Calculated properties

- Co2Si (space group Pnma), randomly distributed Si_Co substitutional defects, 12.0 per 100 lattice sites, or 18% of the Co sites, begun with parallel moments: GGA-PBEsol (remark: any ferromagnetism of this host is weak, and may not be real; a cell changed shape, which a film might not allow) mean absolute local magnetic moment 0.03 μ_B, maximum absolute atomic magnetic moment 0.34 μ_B
- Cr3Si (space group Pm-3n), randomly distributed Si_Cr substitutional defects, 6.2 per 100 lattice sites, or 8% of the Cr sites, begun with parallel moments: r2SCAN on PBEsol geometries (remark: some moments ended antiparallel, which may not be the lowest order; this functional tends to overestimate metals' moments) mean absolute local magnetic moment 0.10 μ_B, maximum absolute atomic magnetic moment 1.06 μ_B
- AlNi3 (space group Pm-3m), random vacancies on the Al sublattice, 12.0 per 100 lattice sites, or 48% of the Al sites, begun with parallel moments: r2SCAN on PBEsol geometries (remark: any ferromagnetism of this host is weak, and may not be real; the lattice partly rebuilt itself on relaxing; a cell changed shape, which a film might not allow; this functional tends to overestimate metals' moments) mean absolute local magnetic moment 0.42 μ_B, maximum absolute atomic magnetic moment 0.81 μ_B
- CoSi (space group P213), randomly distributed N interstitials, 6.2 per 100 lattice sites, begun with parallel moments: r2SCAN on PBEsol geometries (remark: some moments ended antiparallel, which may not be the lowest order; this functional tends to overestimate metals' moments) mean absolute local magnetic moment 0.05 μ_B, maximum absolute atomic magnetic moment 0.92 μ_B
- Al2Ti (space group Cmmm), antisite mixing between the sublattices, long-range order parameter -0.01, where 1 is ordered and 0 random, begun with parallel moments: GGA-PBEsol (remark: relaxed without spin) mean absolute local magnetic moment 0.00 μ_B, maximum absolute atomic magnetic moment 0.02 μ_B
- SiTi (space group Pnma), randomly distributed Ti_Si substitutional defects, 12.0 per 100 lattice sites, or 24% of the Si sites, begun with parallel moments: r2SCAN on PBEsol geometries (remark: some moments ended antiparallel, which may not be the lowest order; the lattice partly rebuilt itself on relaxing; a cell changed shape, which a film might not allow; this functional tends to overestimate metals' moments; relaxed without spin) mean absolute local magnetic moment 0.08 μ_B, maximum absolute atomic magnetic moment 0.72 μ_B
- Mo (space group Im-3m), randomly distributed Cr_Mo substitutional defects, 25.0 per 100 lattice sites, begun with parallel moments: LDA on PBEsol geometries (remark: from only two cells) mean absolute local magnetic moment 0.00 μ_B, maximum absolute atomic magnetic moment 0.00 μ_B